Calculated properties

Compound	Symmetry	Case	Functional	Remark	Result
the gas-phase silylation Ir(acac)3 + SiH4 → Ir(SiH3)(acac)2 + Hacac	-	Hacac: acetylacetone (enol), acac: acetylacetonate	PBE0-D3(BJ)//ωB97X-D3(BJ)	not checked against measurements; part of the path wasn't followed, so the barrier may be higher	enthalpy barrier at 298 K with respect to the free reactants on the singlet potential energy surface 68.0 kJ/mol
alpha-Al2O3	R-3c	Na on Al's site, net spin 1 μB at charge -1 and 0 μB at charge -2	HISS	the carrier changes its orbital on the way; such barriers missed their lab check, and real ones can be far lower	hole capture barrier from Marcus theory (initial charge state -2) 0.03 eV
an O dangling bond (backed by two Al) with added H near the interface of amorphous Al2O3 on monolayer WSe2	-	1.3 Å into the amorphous Al2O3 from interface 1	r²SCAN+rVV10	one site in one model; the defect moves or rebonds away from this site; a lower structure may be missing; not checked against measurements	passivation reaction energy (negative if exothermic) exchanging atoms with H₂ molecules at a Fermi level at mid-gap of monolayer WSe₂ -0.45 eV
HfSiO₄	I4₁/amd, tetragonal	Au incorporated on the Si sublattice, chemical potentials referenced to the elemental phases	HSE06	not checked against measurements	E_form at the VBM (q = -3) 23.53 eV
anatase TiO₂	-	Y incorporated on the Ti sublattice adjacent to Mg incorporated on the Ti sublattice, most stable geometry for each charge state	HSE06	the pair may not be bound; not checked against measurements	V_rel (q = -3, EF = VBM) 20.3 Å3; relaxation volume at charge -3, Fermi level at the bottom of the conduction band 20.9 Å3; linear strain dependence of the formation energy under in-plane biaxial tension on (001), defect charge -3, Fermi level pinned at the valence band edge -390 meV/%; minimum ∂E_form/∂ε over orientations, uniaxial tension along [100] with lateral relaxation, charge state -3, Fermi level at Ev -165 meV/%; maximum strain derivative of the defect formation energy over orientations, uniaxial tension along [100], charge state -3, Fermi level at the VBM -145 meV/%
TiO₂-terminated (001) surface of tetragonal SrTiO₃, bare before adsorbing 14.9 HCl per nm²	-	A = 1.21 nm² per surface cell	r²SCAN+rVV10	a rebuilt layer, which a real surface needn't reach	q_O from Bader analysis before modification, averaged over surface O that will bond to 1 added H -1.28 e; mean atoms-in-molecules (AIM) Bader charge after the modification for surface O having 1 added H in its coordination shell -1.33 e; mean length of the intact back bonds to Sr, Ti before the modification (surface O bonded to 1 H of the added atoms) 2.464 Å; mean length of the intact back bonds to Sr, Ti after the modification (surface O bonded to 1 H of the added atoms) 2.434 Å
BP	F4̄3m, cubic	P_B substitutional defect at a 30° Shockley partial with B core, Burgers vector 1/6⟨112⟩, line along ⟨110⟩, glide plane (111), core structure: glide set, with its core atoms paired along the line, one defect per 12.8 Å of line	r2SCAN	this method missed its lab check in Si	binding energy to the dislocation in charge state 0 (positive = attractive) 1.49 eV
interstitially incorporated Sn in amorphous Ti₄₇N₃₃O₂₀	-	relaxed from the largest voids, site-averaged	r2SCAN	a learned potential made the glass	QB(Sn), relaxed site -0.47 e; V_Bader(Sn) at the energy minimum 26.6 Å3; local magnetic moment of Sn in the relaxed position 0 μB; relaxed NN distance around Sn 2.40 Å
α-cristobalite SiO₂(101) with a single-silanol surface concentration of 4.9 × 10¹⁴ cm⁻²	-	reaction O-WF5* + tBuOH → O-WF4(OtBu)* + HF (co-reactant's ligand exchange; following O-H* + WF6 → O-WF5* + HF; the grafted W is bonded to one O of the surface), lateral cell size 1.63 nm²	r²SCAN+rVV10	-	TS bond length of the new H-F bond 1.06 Å; TS bond length of the new W-O bond 1.96 Å; TS bond length of the scissile O-H bond 1.32 Å; TS bond length of the scissile W-F bond 2.29 Å; lower limit on νi of the TS imaginary mode 328 cm⁻¹
amorphous indium gallium oxide with an atomic In:Ga ratio of 1:5	-	In atom (bonded to 6 O at 2.10 to 2.62 Å), non-defective cell, melt-quench realization 5	HSE06 on r²SCAN geometries	such values missed their lab check, which had only other elements; a learned potential made the glass	nuclear quadrupole interaction constant C_Q(¹¹⁵In) 235 MHz
Pt	Fm-3m	interstitial C at the 1/2⟨110⟩ 60° dislocation, Burgers vector 1/2⟨110⟩, line along ⟨110⟩, glide plane (111), one defect per 8.3 Å of line	PBEsol	-	shortest interatomic distance to C in the bulk crystal 1.90 Å; Löwdin atomic charge on C (bulk) -0.58 e
substitutionally Ce-doped Zn₂SnO₄ (P₄₁₂₂) (6.25% of Zn sites, 1.5×10²¹ cm⁻³)	-	neutral dopant in a periodic supercell, site coordinated by 4 O, undoped r2SCAN lattice parameters, site symmetry 2, without SOC	LAK on r²SCAN geometries	not checked against measurements	height of the Fermi level above the conduction band bottom in the undoped crystal with the same free-electron density and a uniform neutralising background 1.366 eV
pristine bixbyite-type In₂O₃(111)	-	Si atom (bonded to 2 N and 2 C) of intact adsorbed SiMe2(NMe2)2, coverage = 0.56/nm2	PBEsol ΔSCF on r²SCAN+rVV10 geometries	not checked against measurements	Si 2p3/2 core-electron binding energy shift (ΔCEBE) relative to Si attached to 2 N and 2 C in gaseous (Me2N)2SiMe2 1.08 eV
180° (010) wall between ferroelectric domains of Pca21 orthorhombic Zr₀.₈₇₅Ce₀.₁₂₅O₂	-	wall type with unswitched tetragonal distortion and zero relative shift of the polar layers, one random distribution of the cations, 216 sites in the model	r²SCAN on r²SCAN+rVV10 geometries	not checked against measurements; the walls aren't all flat	EDW 177 mJ/m²
Zn adatom on Ru(0001) precovered with 15.7 Zn atoms per nm²	-	lateral cell area: 1.02 nm²	rev-vdW-DF2	this method missed its lab check on clean surfaces	adsorption energy, with more negative values meaning stronger binding -0.55 eV; E_ads − E_ads(clean surface), positive if weaker 1.09 eV
β-Ga₂O₃	C2/m, monoclinic	S incorporated on the O sublattice, O site with 3 Ga ligands, mean bond length 1.91 Å, net spin moment 0 μB when the charge is +4 and 1 μB when it is +3, metastable geometry at charge +4	DD-r²SCAN	it has rearranged away from the named sites; the same atoms are lower as another defect; a lower electronic state was found; one charge is never the lowest (negative U); one vibration describes it poorly; the host also self-traps holes; such barriers missed their lab check, and real ones can be far lower	height of the crossing point above the initial-state minimum in the configuration coordinate diagram, hole capture at q = +3 0.28 eV